DFT results

At the ωB97M-V/SMD//B3LYP-D4 with no outer waters level, the neutral complex [CrO₂(H₃SiO₄)(OH)] in water (tetrahedral, singlet, ligand bound by 1 O, protonated at O ×3; ligand, in any protonation state: silicate) shows an intrinsic atomic orbital charge on Cr of 1.50 e, an intrinsic atomic orbital charge on the H3SiO4 ligand of -0.34 e, a mean intrinsic atomic orbital charge per oxo ligand of -0.44 e, an intrinsic atomic orbital charge on the hydroxide ligand of -0.27 e and an intrinsic atomic orbital charge on the most positive H of 0.437 e.

According to ωB97M-V/SMD//B3LYP-D4 with no outer waters, [Cr(H₂PO₄)(H₂O)₅]²⁺(aq) (octahedral, quartet, ligand bound by 1 phosphoryl O, protonated at phosphoryl O ×2; ligand, in any protonation state: phosphate) has an intrinsic atomic orbital charge on Cr of 1.60 e, an intrinsic atomic orbital charge on the H2PO4 ligand of -0.55 e, a mean intrinsic atomic orbital charge per water ligand of 0.19 e, an intrinsic atomic orbital charge on the most positive H of 0.453 e and a spin population on Cr of 2.93.

According to ωB97M-V/SMD//B3LYP-D4 with no outer waters, the neutral complex [CrCl₂(H₂O)₃] in water (square pyramidal, quintet) has an intrinsic atomic orbital charge on Cr of 1.13 e, a mean intrinsic atomic orbital charge per Cl ligand of -0.73 e, a mean intrinsic atomic orbital charge per water ligand of 0.11 e, an intrinsic atomic orbital charge on the most positive H of 0.436 e and a spin population on Cr of 3.89.

According to ωB97M-V/SMD//B3LYP-D4 with no outer waters, aqueous [CrCl3(OH)(H2O)2]⁻ (octahedral, quartet) has an intrinsic atomic orbital charge on Cr of 1.32 e, a mean intrinsic atomic orbital charge per Cl ligand of -0.66 e, a mean intrinsic atomic orbital charge per water ligand of 0.13 e, an intrinsic atomic orbital charge on the hydroxide ligand of -0.60 e, an intrinsic atomic orbital charge on the most positive H of 0.430 e and a spin population on Cr of 2.94.

According to ωB97M-V/SMD//B3LYP-D4 with no outer waters, the [Cr(C₃H₄N₂)(H₂O)₅]3+ cation in aqueous media (octahedral, quartet, ligand bound by 1 ring N, protonated at ring N; ligand, in any protonation state: imidazole) has an intrinsic atomic orbital charge on Cr of 1.59 e, an intrinsic atomic orbital charge on the imidazole ligand of 0.33 e, a mean intrinsic atomic orbital charge per water ligand of 0.22 e, an intrinsic atomic orbital charge on the most positive H of 0.455 e and a spin population on Cr of 2.96.

At the ωB97M-V/SMD//B3LYP-D4 with no outer waters level, aqueous [CrF(OH)2(H2O)3] (octahedral, quartet) shows an intrinsic atomic orbital charge on Cr of 1.54 e, an intrinsic atomic orbital charge on the F ligand of -0.73 e, a mean intrinsic atomic orbital charge per water ligand of 0.15 e, a mean intrinsic atomic orbital charge per hydroxide ligand of -0.63 e, an intrinsic atomic orbital charge on the most positive H of 0.436 e and a spin population on Cr of 2.86.

According to ωB97M-V/SMD//B3LYP-D4 with no outer waters, [Cr(C₄H₄O₆)(H₂O)₄]⁺ in aqueous solution (octahedral, quartet, ligand bound by 1 alcohol O and 1 carboxyl O, protonated at alcohol O and carboxyl O; ligand, in any protonation state: L-tartrate) has an intrinsic atomic orbital charge on Cr of 1.53 e, an intrinsic atomic orbital charge on the L-tartrate ligand of -1.19 e, a mean intrinsic atomic orbital charge per water ligand of 0.17 e, an intrinsic atomic orbital charge on the most positive H of 0.445 e and a spin population on Cr of 2.91.

According to ωB97M-V/SMD//B3LYP-D4 with no outer waters, the neutral complex [Cr(HO₂)₂(OH)(H₂O)₃] in water (octahedral, quartet, ligand bound by 2 O, protonated at O ×2; ligand, in any protonation state: peroxide) has an intrinsic atomic orbital charge on Cr of 1.46 e, a mean intrinsic atomic orbital charge per HO2 ligand of -0.64 e, a mean intrinsic atomic orbital charge per water ligand of 0.13 e, an intrinsic atomic orbital charge on the hydroxide ligand of -0.58 e, an intrinsic atomic orbital charge on the most positive H of 0.437 e and a spin population on Cr of 2.92.

According to ωB97M-V/SMD//B3LYP-D4 with no outer waters, aqueous [CrCl6]³⁻ (octahedral, quartet) has an intrinsic atomic orbital charge on Cr of 1.18 e, a mean intrinsic atomic orbital charge per Cl ligand of -0.70 e and a spin population on Cr of 3.05.

According to ωB97M-V/SMD//B3LYP-D4 with no outer waters, [CrOF₄(OH)]- in aqueous media (octahedral structure, 2S + 1 = 1) has an intrinsic atomic orbital charge on Cr of 1.65 e, a mean intrinsic atomic orbital charge per F ligand of -0.57 e, an intrinsic atomic orbital charge on the hydroxide ligand of -0.15 e, an intrinsic atomic orbital charge on the oxo ligand of -0.20 e and an intrinsic atomic orbital charge on the most positive H of 0.426 e.